{"formula": "LiPTeO6", "sg": "No. 74", "xc": "PBEsol", "mean electron mass [m_e]": 0.56}
{"formula": "Ga4Se3S", "case": "freestanding sheet", "xc": "PBE+D3(BJ)", "mean electron mass [m_e]": 0.19}
{"formula": "Ba2TiPbO6", "sg": "No. 38", "case": "ε_biax = +3.6% in the (100) plane", "xc": "PBEsol", "mean electron mass [m_e]": 0.71}
{"formula": "γ-CuI", "sg": "F-43m", "xc": "GFN1-xTB (tight binding)", "mean electron mass [m_e]": 0.16, "measured": "electron mass 0.3 m_e (γ, zincblende)"}